Computed values

crystal; case; functional; remark; result
Pt(111)/amorphous Al2O3/Pt(111) stack; "Al atom (bonded to 4 O at 1.74 to 1.79 Å; 2.9 Å into the amorphous Al2O3 from the electrode's outer plane) in a stack"; PBEsol ΔSCF on r²SCAN geometries; "atoms' shifts narrowly missed their lab check; one small model of the interface; the shift's zero is unsure by a few tenths of an eV; the frozen core made Al's shifts 12% off in test molecules"; "aluminum 2p binding energy minus its average over the amorphous Al2O3 region 3 to 5.5 Å away from the metal -0.39 eV; Al 2p core-level shift in the initial-state approximation with respect to the mean line in the amorphous Al2O3 between 3 and 5.5 Å from the metal -0.25 eV; Al 2p final-state shift vs. the mean BE in a-Al2O3 at 3–5.5 Å from the metal -0.14 eV"
InGaZnO4 with an amorphous structure; "Ga atom (bonded to 4 O; 3.52 Å from the defect) at an O vacancy (charge 0; the missing O was bonded to 1 Ga and 2 Zn; nearest metals Zn at 1.8 Å, Zn at 2.4 Å, Ga at 3.5 Å, Zn at 3.6 Å and Zn at 3.6 Å)"; DFT (r2SCAN); "not checked against measurements; a learned potential made the glass; it may ionize in a larger cell; includes a lasting rearrangement of the glass; with the core hole its sign may differ"; "initial-state Ga 1s binding energy relative to the average for gallium in the defect-free film -0.38 eV; initial-state Ga 1s core-level shift (CLS) from the same atom's binding energy in the pristine structure -0.24 eV"
β-Si3N4(0001) slab terminated by 6.0 NH2 and 6.0 NH per square nanometer of surface; "N atom (in C6H18HfN3; bonded to 2 C and Hf; one of 2 alike) of the adsorbed product of the step N-Hf(NEtMe)3* + NH3 → N-Hf(NH2)(NEtMe)2* + HNEtMe (earlier: Hf(NEtMe)4 binds at N-H and loses NEtMe as HNEtMe), surface concentration Γ = 0.67 nm⁻²"; PBEsol ΔSCF on r²SCAN+rVV10 geometries; "its lab check passed, but had no case like this; the product may have lower forms"; "N 1s BE (vs. E_vac of the adsorbate-free surface, one-point calibration to experiment) 401.30 eV; ΔBE(N 1s) vs. the substrate peak 0.75 eV"
amorphous In-Ga-Zn oxide (In:Ga:Zn = 1:4:1); O atom (bonded to 1 In, 2 Ga and 1 Zn at 1.90 to 2.32 Å), defect-free, quenched sample 1; DFT (r2SCAN); "such values missed their lab check; a learned potential made the glass"; "nuclear quadrupole coupling constant C_Q of ¹⁷O 4.05 MHz; quadrupole asymmetry parameter η 0.78"